Task: estimate the HSE06 on r2SCAN+rVV10 geometries result for ZrO₂ in the polar orthorhombic Pca2_1 structure with Ge replacing 6.25% of the cations, the dopants filling adjacent (001) cation planes of the polar phase in turn (stress-free, Zr30Ge2O64 cell, uniform polarization reversal with the polar and spacer layers swapping roles) (remark: not checked against measurements).
Answer: switching barrier Eb 8.4 meV per formula unit

Task: estimate the r2SCAN result for an O atom (bonded to 1 In and 3 Zn; to 3 Zn without the defect; 3.23 Å from the defect) at interstitial H (charge -1; as a hydroxyl; nearest metals Zn at 2.3 Å, Zn at 2.4 Å, Zn at 2.8 Å, Zn at 2.8 Å and In at 2.8 Å) in In-Ga-Zn oxide (amorphous, 5:1:6 metal atomic ratio) (remark: not checked against measurements; a learned potential made the glass; it may ionize in a larger cell; metals trap two of the electrons, and in HSE06 such forms are almost never as stable as charge +1; includes a lasting rearrangement of the glass; without the cell's charged background, about 0.2 eV higher per unit of positive charge; with the core hole its sign may differ).
Answer: O 1s XPS binding energy shift (initial-state approximation) referenced to the mean of all O sites in the defect-free film 0.16 eV and O 1s binding energy shift in the initial-state approximation, relative to the same atom without the defect -0.03 eV

Task: estimate the ωB97M-V//ωB97X-D3(BJ) result for the gas-phase dissociation InMe(OiPr)⁺ → In(OiPr) + CH3⁺ (remark: not checked against measurements).
Answer: dissociation energy D_0 4.06 eV

Task: estimate the ωB97M-V//r2SCAN+rVV10 result for the reaction O-[C3H9Si]* + WF6 → O-WF5* + [C3H9Si]F at a full inhibitor layer of (dimethylamino)trimethylsilane (bound by SiMe3(NMe2) + H* → SiC3H9* + C2H7N; 2.8 per nm²), less one molecule per cell, on amorphous SiO₂ surface with an OH density of 4.1 nm⁻² (1.45 nm² cell) (remark: not checked against measurements; one patch of a glass that a learned potential made; the slab has a lower form).
Answer: transition-state energy referenced to the reactants at infinite separation 1.31 eV, energy barrier with respect to the adsorbed state 1.70 eV, reaction energy from the separated reactants to the adsorbed products -0.71 eV and reaction energy between isolated reactants and isolated products -0.14 eV

Task: estimate the r2SCAN + T-matrix and Boltzmann transport result for a vacancy on the Al sublattice of corundum (aluminium oxide) (charge -3, no free-carrier scattering, averaged over directions) (remark: this method missed its lab check on dopants that give free carriers; the defect's scattering is probably a little low; the change in the bonds probably reaches beyond the atoms calculated; a lower structure may have been missed; this charge state may not be the stable one).
Answer: lattice thermal conductivity (LTC) with 1 × 10^17 defects/cm^3 at T = 300 K 39.5 W/mK, κL at 300 K with 1 × 10¹⁸ defects/cm³ 39.4 W/mK, kL (300 K, defect conc. 1e19 cm⁻³) 37.9 W/mK, 300 K lattice thermal conductivity at a defect density of 1E20 cm-3 29.7 W/mK and κph (T = 300 K, n_def = 1 × 10²¹ cm⁻³) 15.4 W/mK

Task: estimate the PBE0-D3(BJ)//ωB97X-D3(BJ) result for C₂H₃Cl(g) dissociating to CHCl(g) and CH₂(g) (parent molecule: chloroethylene) (remark: not checked against measurements; a ground state's spin is unsure).
Answer: bond dissociation energy at 0 K 7.08 eV

Q: What does PBEsol give for a 2-atom Pt nanocluster on Ru(0001) with O occupying 25% of the hcp hollows in a (2×2) superstructure (lowest form found, unreacted with the surface) (remark: the same calculation in r2SCAN+rVV10 missed its lab check; rests on an intact structure that is metastable against reacting with the surface)?
A: The energy gain per atom on clustering of isolated adatoms (positive if clustering is favorable) is 0.18 eV, the energy cost of splitting off one atom as an isolated adatom is 0.36 eV and the formation energy per atom with respect to bulk metal is 1.10 eV.

Task: estimate the r2SCAN result for an O atom (bonded to 2 Ga and 1 Zn; 3.10 Å from the defect) at interstitial H (charge +1; as a hydroxyl; nearest metals Ga at 2.3 Å, Zn at 2.5 Å, Zn at 2.7 Å, In at 2.8 Å and In at 3.5 Å) in a-InGaZnO₄ cooled at a rate of 270 × 10¹² K/s (remark: such values missed their lab check; a learned potential made the glass; includes a lasting rearrangement of the glass).
Answer: ¹⁷O quadrupole coupling constant (C_Q) 5.06 MHz and electric-field-gradient (EFG) asymmetry η 0.48

Q: What does HSE06-D3(BJ)//r2SCAN+rVV10 give for the reaction SiH2(g) + H* → SiH3* (insertion in a surface bond) at a surface Si atom at a step's edge on H-terminated 4H-SiC(0001̄) with bilayer steps (2.62 nm² cell) (remark: not checked against measurements; a structure isn't fully relaxed)?
A: The adsorption energy prior to reaction, negative for binding is -1.28 eV and the reaction energy with the separated reactants as the zero of energy, to the product is -2.69 eV.

Q: What does r2SCAN+rVV10 give for SiBr₄ on Si(100)-(2×1) bearing an OH–H pair on every dimer in the same-side (non-alternating) arrangement along the row (coverage 0.85 per nm², intact)?
A: The adsorbate charge state from Bader charge analysis (net charge, electron gain negative) is 0.02 e and the vacuum level shift ΔE_vac due to adsorption is -0.03 eV.

Task: estimate the DD-PBE0 on HSE06 geometries result for an antimony dopant on a zirconium site in monoclinic zirconium oxide in P2₁/c, no. 14 (charge 0, spin 1/2, about C1 symmetry, nucleus: Sb with 6 O at 2.01 to 2.30 Å, part of the defect and with the most spin) (remark: this charge is never the stable one).
Answer: electric quadrupole coupling eQV_zz/h of the antimony-121 nucleus 127 MHz and atomic spin population (Voronoi partitioning) 0.328 electrons

Task: estimate the r2SCAN on HSE06 geometries result for a vacancy of N next to interstitial H in h-BN in P63/mmc (at the measured lattice, charge +1, spin 1/2, about Cs symmetry, nucleus: B with 1 H at 1.22 Å and 2 N at 1.42 Å, 2.77 Å from the atom with the most spin) (remark: this charge is never the stable one).
Answer: nuclear quadrupole coupling constant of ¹¹B 4.11 MHz and atomic spin population (Voronoi partitioning) 0.058 electrons

Q: What does B2GP-PLYP-D3(BJ)//ωB97X-D3(BJ) give for gaseous FeCl(CO)3 (name: tricarbonylchloroiron) (remark: a ground state's spin is unsure)?
A: The relative electronic energy of the quartet state (doublet = 0) is 0.43 eV.

Task: estimate the transition-state theory on r2SCAN+rVV10 result for tetrakis(ethylmethylamido)hafnium adsorbed on β-Si3N4(0001) with 6.0 OH and 6.0 NH per nm² (1.50 nm² cell) (remark: not checked against measurements; the slab has a lower form).
Answer: kB T² d ln k_des/dT for molecular desorption at 250 °C 1.03 eV, base-10 logarithm of the Arrhenius A factor for non-dissociative desorption in s⁻¹ at 250 °C 20.3, decadic logarithm of the molecular desorption rate constant in s⁻¹ at 150 °C 8.0, decadic logarithm of the molecular desorption rate constant in s⁻¹ at 250 °C 10.3, decadic logarithm of the molecular desorption rate constant in s⁻¹ at 350 °C 11.9 and decadic logarithm of the molecular desorption rate constant in s⁻¹ at 450 °C 13.0

Task: estimate the HSE06 on r2SCAN geometries result for an O atom (bonded to 3 In and 1 Zn; 2.63 Å from the defect) at an O vacancy (charge +2; the missing O was bonded to 3 In; nearest metals In at 2.2 Å, In at 2.5 Å, Ga at 2.7 Å, Zn at 2.7 Å and Zn at 2.8 Å) in In-Ga-Zn oxide (amorphous, 2:1:1 metal atomic ratio) (remark: such values missed their lab check; a learned potential made the glass; includes a lasting rearrangement of the glass).
Answer: ¹⁷O quadrupole coupling constant (C_Q) -3.35 MHz

Q: What does r2SCAN+rVV10 give for rock salt GaN with Y on 50% of the cation sites (stress-free, one quasi-random Ga24Y24N48 cell)?
A: The effective coordination of Ga atoms is 3.8, the average bond length lav of Ga is 2.030 Å, the effective coordination of Y atoms is 5.6, the average bond length lav of Y is 2.371 Å, the effective coordination of N atoms is 4.0 and the average bond length lav of N is 2.159 Å.

Q: What does RPBE//r2SCAN+rVV10 give for the reaction Si-H* + BCl3 → Si-BCl2* + HCl (ligand exchange on a hydrogen-ended surface) on H:Si₀.₅Ge₀.₅(100)-2×1 (two H per dimer, one on each atom) (1.22 nm² cell) (remark: not checked against measurements; one random arrangement of the alloy)?
A: The adsorption energy prior to reaction, negative for binding is 0.21 eV, the energy of the separated products relative to the separated reactants is 0.80 eV, the reaction energy to the adsorbed product state, referenced to the separated reactants, before desorption is 0.97 eV and the energy required to desorb the gaseous product is -0.16 eV.

Task: estimate the HISS result for missing O atom with 2 H atoms added, near the boundary of amorphous HfO₂ on amorphous InGaZnO₄ (0.0 Å into the amorphous HfO2 from interface 1) (remark: one site in one model; includes a wider rearrangement of the stack; a lower structure may be missing; the passivant doesn't stay bonded at the defect; not checked against measurements).
Answer: EB (positive = exothermic binding) from 2 atomic H, same charge +2 on both sides of the reaction 4.31 eV

Q: What does HSE06 on r2SCAN+rVV10 geometries give for Ba-substituted polar orthorhombic ZrO₂ with Ba on 3.12% of cation sites and 1.56% of the O sites vacant to compensate it (clamped to the polar phase's (001) plane at -1% biaxial strain, in its own lowest orientation, one quasi-random Zr31BaO63 cell) (remark: not checked against measurements)?
A: The energy relative to the polar orthorhombic Pca2_1 film is 0.0 meV per formula unit.

Q: What does r2SCAN+rVV10 give for the reaction Si-N + H2 → Si-H + H-N of one molecule with one Si-N bond in non-crystalline Si₂N₂O (at one 1.88 Å bond picked for a low transition state and for a low product, with the attacked Si bonded to 4 N, and the leaving N to 3 Si at angles of 89° and 156° to the bond, before the molecule comes) (remark: a learned potential made the glass)?
A: The attacked-Si Bader charge is 3.02 e and the q_Bader(leaving N) is -2.24 e.

Q: What does r2SCAN+rVV10 give for atomic N adsorbed on bare wurtzite ZnO(10-10) (coverage 0.75 per nm²) (remark: a bond of the surface opens)?
A: The closest bonding distance of adsorbate N to surface Zn is 1.94 Å and the closest bonding distance of adsorbate N to surface O is 1.33 Å.

Task: estimate the r2SCAN+rVV10 result for the etch step *RhF + *F → RhF2(g) (the Rh is an adatom, and takes F from the terrace) on Rh(111) with 9.1 F per nm² on its terrace (0.99 nm² cell) (remark: not checked against measurements; another form of the site takes a further ligand with no barrier; r2SCAN+rVV10's magnetism here may be an artefact).
Answer: reaction energy to the adsorbed products, before desorption -1.09 eV

Q: What does DD-RSH-CAM give for a nickel dopant on a silicon site in ordered Ge₀.₂₅Si₀.₇₅ in P4̄m2, no. 115 (an ordered alloy, on the 1c site with 4 Si neighbours at a mean 2.36 Å) (remark: less sure for a partly filled d or f shell; this method missed its lab check)?
A: The trap level Et − Ev (0/1−) is 0.12 eV and the trap depth Ec − Et (0/1−) is 0.78 eV.

Task: estimate the r2SCAN result for a complex of a gallium dopant on a hafnium site and a silicon dopant on a hafnium site in ordered Hf₀.₅Zr₀.₅O₂ in Pc, no. 7 (polar orthorhombic phase, Hf and Zr in alternate (001) planes, charge -1).
Answer: Bader charge of one O atom 4.3 Å from the defect center -1.29 e, Bader charge of one O atom 4.7 Å from the defect center -1.26 e and Bader charge of one Hf atom 5.9 Å from the defect center 2.66 e